compound & symmetry & case & theory & remark & minimum optical phonon frequency ω$_{min}$ at the Γ point (imaginary modes negative) [cm⁻¹] \\
\hline
orthorhombic ordered Ba$_{0.5}$Sr$_{0.5}$HfO$_3$ & No. 44 & - & HSE06 & doubtful: two programs disagree under PBEsol & 27.27 \\
Pb$_2$O$_3$ (dilead trioxide) & P2$_1$/c, No. 14 & at 12 GPa & PBEsol & - & 48.11 \\